clean Pt(111), surface Pt atom (bonded to 9 Pt, and to Ga of the adsorbate; level with the adsorbate-free surface's top heavy atom; one of 3 alike) beside reacted GaEt3 (split into C2H5Ga (on Pt) and 2 × C2H5 (on Pt)), surface coverage 0.94 nm⁻²; PBEsol ΔSCF on r2SCAN+rVV10 geometries (remark: its lab check passed, but had no case like this; other products may be lower); core-level Pt 4f7/2 binding energy (from the Fermi level, calibrated to one measured line): 71.01 eV; core-level Pt 4f7/2 binding-energy shift (relative to the substrate's own line): -0.05 eV